PBE run on WMoN(110) (space group Imma), slab thickness = 6.0 Å finished: mean distance to the nearest neighbour = 2.011 Å, distance between the film's outermost nuclei = 4.932 Å, shortest distance between two atoms = 1.922 Å
LDA run on HfZrCN (space group P3m1), point defect Se_N, 1 out of 9 finished: lattice constant a = 3.201 Å, lattice constant c = 5.526 Å, mean distance from the doped site to its 6 nearest neighbours = 2.482 Å, change in volume per atom = 3.483 %
EAM (force field) run on NiCu₂(110) (space group Fm3̄m), slab thickness = 5.6 Å finished: surface energy = 2.00 J/m2
HSE03 run on elemental silicon(001) (space group Ia3̄), H-capped slab of thickness 6.7 Å finished: ionization energy = 4.66 eV